Calculated properties

Be1 Sb2 Sn1 (space group P-4m2); r²SCAN+rVV10; atomic volume 28 Å³/atom
O4 Si1 Zn2 (space group I-42d), temperature: 300; r²SCAN; LTC in the direction of easiest heat flow at 300 K from the phonon Boltzmann equation at the r2SCAN level 10.93 W/m-K; isotropic average of the lattice thermal conductivity tensor at 300 K without isotopic disorder (phonon Boltzmann equation, r2SCAN meta-GGA) 10.71 W/m-K; relative weight of four-phonon processes in the scattering of heat-conducting phonons at 300 K (r2SCAN Boltzmann transport) 6.8 %; Λ_50 at 300 K (phonon BTE, r2SCAN) 80.2 nm; r2SCAN phonon thermal conductivity in the a direction at 300 K from Boltzmann transport theory 10.22 W/m-K; lattice contribution to the thermal conductivity along b at 300 K (Boltzmann transport, r2SCAN meta-GGA) 10.22 W/m-K